Calculations on an interstitial S atom in ZrN [Fm-3m, No. 225] (most stable site, S replaces N and kicks it off its lattice site, S bonded to 6 Zr, displaced N off-lattice, S referenced to S2 gas) with r²SCAN (remark: not checked against measurements; the lowest interstitial has a host atom off its site, which may take a high barrier to reach; in the undisturbed crystal it would dissolve less, bind to vacancies much more strongly and perhaps move faster; the small cell strains the interstitial, raising its energy) yield a solution energy without ZPE correction of 4.42 eV and an E_sol (with ZPE) of 4.48 eV. With r2SCAN+rVV10 on r2SCAN geometries, we obtain for interstitial Ni in amorphous SiOCN containing 11% H (charge state 0, averaged over the lowest-energy site in each cell) (remark: not checked against measurements; the glass is a bond-switching model) a formation energy in the Ni-rich limit (bulk Ni reference) of 1.29 eV and an E_sol vs. isolated Ni atom of -3.56 eV.